DFT (LDA) predicts that FeCr2S4 in C2/m (-2.4% biaxial strain in the (001) plane, other dimensions held) has an electronic density of states near the Fermi level (within about 0.2 eV) of 0.659 states/eV per atom.
DFT (PBEsol) gives ordered In$_{0.4}$Al$_{0.6}$P$_{0.4}$As$_{0.6}$ in R3m (remark: without LO-TO splitting) a highest Γ-point phonon frequency of 424 1/cm.
DFT (PBEsol) predicts that BaAs$_2$Bi in C2/m (remark: without LO-TO splitting) has a highest Γ-point phonon frequency of 218 1/cm.
DFT (PBEsol) gives ordered Al$_{0.75}$In$_{0.25}$As in P$\bar{4}$3m (P = 6 GPa) a frequency of the lowest Γ-point optical mode (negative values denote imaginary frequencies) of 50.74 1/cm, a ⟨ε$_∞$⟩ of 10.05, a long-wavelength index of refraction (isotropic average) of 3.170 and an optical anisotropy Δn (n$_e$ − n$_o$) of 0.000.